Simulation summary

bare Pt(111) substrate, ordered monolayer of the phosphonic acid C12H27O3P (R-PO(OH)2 → RPO3* + H2, R = dodecyl), 3.75 molecules/nm², 1 per cell by rev-vdW-DF2 (remark: not checked against measurements) => ΔE_rxn per molecule (vs uncoated surface + gas, negative if favourable) -0.73 eV, energy change per unit area on reaction of the gas with the uncoated surface (negative if energy is released) -2.8 eV/nm², work function of the surface without the monolayer 5.99 eV
α-quartz silicon(IV) oxide, Ge incorporated on the Si sublattice neighboring a Na interstitial defect (Ge_Si–Na_i), charge 0, spin 1/2, about C1 symmetry, nucleus: O with 2 Si at 1.61 Å, 3.63 Å from the atom with the most spin by HSE (remark: this charge is never the stable one) => isotropic hyperfine interaction with the oxygen-17 nucleus -7.13 MHz, anisotropic part b of the ¹⁷O hyperfine interaction (A∥ = a_iso + 2b) -0.93 MHz, oxygen-17 quadrupole coupling constant (QCC) -5.47 MHz, asymmetry of the EFG tensor 0.19, atomic spin population (Voronoi partitioning) 0.019 electrons, PAW-sphere s spin population of the atom 0.001 electrons
elementary step SiH2Cl2* → SiHCl2* + H* on the Si termination of TaSi2(10-12) at 15.7 nm⁻² F precoverage, surface cell area 1.53 nm² by optB88-vdW//rev-vdW-DF2 (remark: the same calculation in rev-vdW-DF2 missed its lab check on clean surfaces' barriers; the layer has a lower arrangement that the search missed; the surface itself rearranges; counts from the reactant's rearranged layer; the search may have missed a lower arrangement of the layer; may include a further rebuilding of the surface) => ETS relative to the gas-phase reactant 1.30 eV
alpha-aluminium oxide in R-3c, C incorporated on the Al sublattice neighboring Cl incorporated on the O sublattice (C_Al–Cl_O), charge +1, spin 1/2, about C1 symmetry, nucleus: Al with 6 O at 1.85 to 2.17 Å, 2.8 Å from the atom with the most spin by PBEsol on HSE06 geometries => ²⁷Al nuclear quadrupole coupling constant (NQCC) 6.61 MHz, atomic spin population (Voronoi partitioning) 0.004 electrons
gas-phase protolysis Mo((CH3)3CN)2Cl2 + HCOOH → Mo((CH3)3CN)2(HCOO)Cl + HCl by transition-state theory with Eckart tunneling on PW6B95-D3(BJ)//ωB97X-D3(BJ) (remark: the same calculation in ωB97M-V missed its lab check on rates; a lower saddle may exist) => log10 k at 100 °C (high-pressure limit, k in cm³ molecule⁻¹ s⁻¹) -19.1, log10 k at 200 °C (high-pressure limit, k in cm³ molecule⁻¹ s⁻¹) -18.2, log10 k at 300 °C (high-pressure limit, k in cm³ molecule⁻¹ s⁻¹) -17.7, log10 k at 400 °C (high-pressure limit, k in cm³ molecule⁻¹ s⁻¹) -17.2
amorphous 10:1:1 indium-gallium-zinc oxide, In atom (bonded to 5 O; to 6 O without the defect; 3.40 Å from the defect) at interstitial H (charge -1; as H on metal; nearest metals In at 1.8 Å, In at 2.6 Å, In at 2.9 Å, In at 3.0 Å and In at 3.1 Å) by LAK on r²SCAN geometries (remark: such values missed their lab check, which had only other elements; a learned potential made the glass; the structure isn't a minimum in HSE06; usually not the lowest form at this charge) => ¹¹⁵In NQCC (C_Q) -196 MHz
boron monoarsenide in F-43m, under uniaxial compression along [110], all other stress components relaxed by GGA-PBEsol (remark: not checked against measurements) => theoretical compressive strength at the first true-stress peak 68.9 GPa, compressive strain (L0 − L)/L0 at the stress peak 18 %
the gas-phase protolysis RuOF4 + (CH3)2NNH2 → RuO(CH3N(CH3)NH)F3 + HF by ωB97X-D3(BJ) => entropy of activation at 298 K and 1 bar (singlet pathway, from separated reactants) -173.9 J/(mol K), ΔE_ZPE (singlet TS minus separated reactants) -5.5 kJ mol⁻¹
(110) surface of ZnF2 with one extra ZnF2 unit, reaction ZnBr2* → ZnBr2(g) at the added Zn atom (originally bonded to 5 F), 1.65 nm² surface cell by HSE06-D3(BJ)//r²SCAN+rVV10 (remark: not checked against measurements) => energy to desorb the etch product 1.65 eV
pristine RuO2(110), ordered monolayer of the amine C18H39N (R-NH2 → RNH2*, R = octadecyl), 5.1 molecules/nm², 2 per cell by BEEF-vdW on rev-vdW-DF2 geometries (remark: this kind of calculation missed its lab check; r2SCAN+rVV10's magnetism here may be an artefact; such changes were mostly too negative; without spin, though the layer may be magnetic) => work function shift relative to the uncoated surface -2.24 eV
gaseous Ru(HCOO)Cl3 by ωB97M-V//ωB97X-V => lowest-energy spin multiplicity 3
a shorted capacitor of wurtzite Al0.67Sc0.33N (0001) between Ta-ended TaN(111) electrodes, 8 cation planes thick, ordered alloy with zigzag chains of the rarer cation, rock-salt TaN strained to fit the film, abrupt single-domain model, polarized from bottom to top, with one N moved from the film's outermost layer into the electrode at the bottom interface, one per 55 Å², neutral cell by RPBE on r²SCAN+rVV10 geometries (remark: not checked against measurements; the electrode is strained by up to 5.4%; an electrode reconstructed) => E(N moved into electrode) − E(N on its original site) 1.56 eV